Computed values

adsorbate-free α-quartz SiO2(0001) closed by ≡Si-O-Si≡ bridges, band of the antisymmetric deformation of CH3 bonded to Si (6 modes per cell) at the reacting site after the step SiMe3(NMe2) → SiMe3* + NMe2*, slab model with a cell area of 1.4 nm²
functional: r2SCAN+rVV10
remark: such values missed their lab check in r2SCAN+rVV10; the product may have lower forms
intensity-weighted ⟨ν̃_harm⟩: 1449 1/cm
vibrational wavenumber in the harmonic approximation with hydrogen exchanged for deuterium: 1044 1/cm

an O vacancy near the interface of monoclinic HfO2(001) on amorphous SiO2, 1.5 Å into the monoclinic HfO2 from interface 1
functional: TASK
remark: one site in one model; a metastable level in HSE06; the defect moves or rebonds away from this site; the same calculation in HSE06 missed its lab check
Fermi level above the monoclinic HfO2 VBM at which charge states +2 and +1 have equal formation energy: 3.93 eV
Fermi level above the monoclinic HfO2 VBM at which charge states -1 and -2 have equal formation energy: 4.94 eV

Pca2_1 Hf0.5Zr0.5O2 (001) slab in vacuum (6 cation layers), polar axis c, Hf and Zr in alternate planes, 1×2 cell, with 2 × (OH⁻ added on the positive face and H⁺ added on the negative face), doped with 1 Si for Hf per 53 Å² cell, dopants in the outermost cation layer at the polarization's positive face
functional: r2SCAN+rVV10
remark: not checked against measurements
average bond-vector distortion on doping, cation layer 1 counted from the P⁺ face: 0.23 Å
average bond-vector distortion on doping, cation layer 2 counted from the P⁺ face: 0.11 Å
average bond-vector distortion on doping, cation layer 3 counted from the P⁺ face: 0.04 Å
average bond-vector distortion on doping, cation layer 4 counted from the P⁺ face: 0.01 Å
average bond-vector distortion on doping, cation layer 5 counted from the P⁺ face: 0.01 Å
average bond-vector distortion on doping, cation layer 6 counted from the P⁺ face: 0.00 Å

zinc blende GaN co-doped with 16.7% Sr and 16.7% Ge on the cation sites, unstressed, disorder represented by a single Ga32Sr8Ge8N48 quasirandom cell
functional: LDA
remark: the same calculation in HSE06 missed its lab check
calculated band-gap energy (counting any defect levels): 0.6 eV

amorphous In-Ga-Zn oxide (In:Ga:Zn = 2:3:1), Ga atom (bonded to 4 O at 1.82 to 1.87 Å), defect-free, quenched sample 6
functional: HSE06 on r2SCAN geometries
remark: such values missed their lab check; a learned potential made the glass
⁷¹Ga quadrupolar coupling constant C_Q: 12.3 MHz

(Mg, W) co-doped monoclinic Hf0.5Zr0.5O2 (P21/c) with 6.25% Mg and 6.25% W on the cation sites, unstressed, disorder represented by a single Hf14Zr14Mg2W2O64 quasirandom cell
functional: LDA
remark: not checked against measurements
pseudocubic short-axis length: 5.052 Å
intermediate axis length of the pseudocubic unit cell: 5.138 Å
longest pseudocubic lattice parameter: 5.209 Å

GaN in #186, cleavage along a (10-10) plane decorated with Li interstitials, wurtzite (B4), planar density of Li: 1.51 at./nm² (1 per 4 planar primitive cells), electrically neutral cell, cut through the 1.84 Å interlayer gap, termination: Ga and N on both sides, Li on the relaxed post-cleavage surface
functional: r2SCAN
remark: may be a surface state
ionization potential (IP) of the highest occupied state for the Li-decorated surface: 3.47 eV

Ge vacancy defect near the (001) Ge/Al2O3 interface, in Ge, 7.6 Å from interface 1 (upper Ge(001) face in contact with Al2O3), site coordinated by 4 Ge
functional: HSE06
remark: one site in one model; one charge is only metastable; includes a wider rearrangement of the stack; a nearby site is lower; a lower state of another sort isn't counted; not converged with the cell's size; this method missed its lab check
-3/-4 trap level above the germanium valence band edge: 0.89 eV
(-3/-4) charge transition level below the CBM of Ge: -0.23 eV
(-3/-4) charge transition level above the a-Al2O3 VBM: 3.17 eV
energy from the -3/-4 transition level up to the amorphous Al2O3 CBM: 2.26 eV